Computed values

r2SCAN+rVV10 run on α-cristobalite SiO2(101) with 4.9 single silanols per nm², band of the bend of OH bonded to Hf and Si (one mode per cell) at the reacting site after the step Hf-O-H* + ZnEt2 → Hf-O-ZnEt* + C2H6 (earlier: HfCl4 binds at O-H and loses Cl as HCl, then H2O replaces the grafted group's Cl with OH, releasing HCl (three times)), 1.6 nm² cell (remark: such values missed their lab check in r2SCAN+rVV10; the product may have lower forms) finished: harmonic wavenumber = 1012 cm-1
r2SCAN+rVV10 run on (0001) face of beta-Si3N4 carrying 6.0 NH2 sites and 6.0 NH sites per nm², band of the antisymmetric Mo-F stretch of F bonded to Mo (mixed with the torsion of NH2 bonded to Si; one mode per cell) at the reacting site after the step N-MoF5* + NH3 → N-MoF4(NH2)* + HF (earlier: MoF6 binds at N-H and loses F as HF; one surface proton had also moved), 1.5 nm² cell (remark: such values missed their lab check in r2SCAN+rVV10; the product may have lower forms; less sure, as it couples to atoms that were held) finished: harmonic wavenumber = 478 cm-1
rev-vdW-DF2 run on OH-terminated amorphous HfO2 (6.7 OH nm⁻²), band of the bend of OH bonded to two Hf (the 3rd highest in wavenumber of 5 such; 2 modes per cell) at the reacting site after the step O-H* + O-HfCl3* → (O)2HfCl2* + HCl (earlier: HfCl4 binds at O-H and loses Cl as HCl), 1.2 nm² cell (remark: such values missed their lab check in r2SCAN+rVV10; one small patch, and a learned potential made the glass; the product may have lower forms) finished: harmonic wavenumber (intensity-weighted mean) = 779 cm-1
r2SCAN+rVV10 run on OH-terminated amorphous InGaZnO4 (6.9 OH nm⁻²), loss peak (mostly the O-H stretch of weakly hydrogen-bonded OH bonded to two Zn) in the infrared difference spectrum (after less before, reacting groups only, field normal to the surface, 20 cm-1 line width) of the step O-SiH3* + H2O → O-SiH2(OH)* + H2 (earlier: SiH3(NiPr2) binds at O-H and loses NiPr2 as HNiPr2), 1.2 nm² cell (remark: such values missed their lab check in r2SCAN+rVV10; one small patch, and a learned potential made the glass; the product may have lower forms) finished: harmonic wavenumber = 3694 cm-1
DFT-PBEsol run on bare Mo(110), band of the Si-C stretch of CH3 bonded to Si (one mode per cell) at the reacting site before the step Cl* + SiMe3* → SiMe3Cl (earlier: SiMe3Cl dissociates at its bond to Cl), 1.1 nm² cell (remark: such values missed their lab check in r2SCAN+rVV10) finished: harmonic wavenumber = 650 cm-1
rev-vdW-DF2 run on clean Si(001)-2×1, band of the Si-Ge stretch of GeH3 bonded to Si (mixed with the motion of the slab's own bonds; one mode per cell) at the reacting site after the step GeH4(g) → GeH3* + H* (at the two atoms of one dimer (bare Si and bare Si)), 2.4 nm² cell (remark: the product may have lower forms) finished: harmonic wavenumber = 403 cm-1
HSE06 at r2SCAN's lattice run on A-type lanthanum oxide, native O interstitial paired with an interstitial H atom, charge -1, at a 6-fold site of O, C2h symmetry, local vibrational mode: the 2nd highest of 5, an asymmetric O-H-O stretch (remark: the structure may be metastable in r2SCAN) finished: harmonic wavenumber (70-site cell, one k-point) = 1289 cm-1
DFT-PBEsol run on bare Ru(0001), band of the skeletal bend at CH bonded to two C and Co (mixed with the antisymmetric Co-C stretch of CH bonded to two C and Co; 2 modes per cell) at the reacting site after the step CoCp(CO)2 → Co(C5H5)(CO)* + CO*, 1.0 nm² cell (remark: such values missed their lab check in r2SCAN+rVV10; the product may have lower forms) finished: harmonic wavenumber (intensity-weighted mean) = 577 cm-1
r2SCAN+rVV10 run on pristine Ge(001)(2×1), band of the symmetric Ge-H stretch of GeH3 bonded to Ge (one mode per cell) at the reacting site after the step GeH4(g) → GeH3* + H* (at the two atoms of one dimer (bare Ge and bare Ge)), 2.6 nm² cell (remark: the product may have lower forms) finished: harmonic wavenumber = 2114 cm-1, anharmonic wavenumber (Morse estimate) = 2036 cm-1, harmonic wavenumber with D in place of H = 1499 cm-1
DFT-PBEsol run on bare GaN(10-10), band of the skeletal bend at N bonded to two C and Ga (mixed with the Ga-N stretch of N bonded to two C and Ga; skeletal bend at Ga bonded to four N; one mode per cell) at the reacting site after the step SiMe3(NMe2) → SiMe3* + NMe2*, 1.0 nm² cell (remark: the product may have lower forms) finished: harmonic wavenumber = 334 cm-1
r2SCAN+rVV10 run on bare iridium (111) substrate, band of the skeletal bend at CH bonded to two C and Pt (mixed with the skeletal bend at Pt bonded to eight C; bend of CH bonded to two C and Pt; one mode per cell) at the reacting site after the step Pt(MeCp)Me3 → C9H15Pt* + H* (Pt(MeCp)Me3 dissociates at a C-H bond of the ring's methyl), 1.0 nm² cell (remark: such values missed their lab check in r2SCAN+rVV10; the product may have lower forms) finished: harmonic wavenumber = 818 cm-1
PBEsol at r2SCAN's lattice run on zinc-blende indium phosphide (space group F-43m, no. 216), interstitial H atom paired with a Cd substitutional on In, charge 0, C3v symmetry, local vibrational mode: the 3rd highest of 3 found about its light atoms, mostly of atoms other than the defect's H, in a phonon gap (remark: its lab check passed, but had no case like this) finished: harmonic wavenumber (64-site cell, one k-point) = 217 cm-1